O vacancy near the interface of a SiO2 layer on the polar faces of Al0.25Ga0.75N, 2.7 Å inside the a-SiO2 layer, measured from interface 2 with the N-face (000-1) of Al0.25Ga0.75N, site bonded to 2 Si atoms
functional: HSE06
remark: one site in one model; a metastable level; not converged with the cell's size; this method missed its lab check; includes rebonding
vertical transition level relative to the valence band maximum of Al0.25Ga0.75N, q = 0 → +1: 0.53 eV
reorganization energy in the final charge state, q = 0 → +1: 2.05 eV
ΔQ between the relaxed geometries of charge states +1 and 0: 8.0 amu^½ Å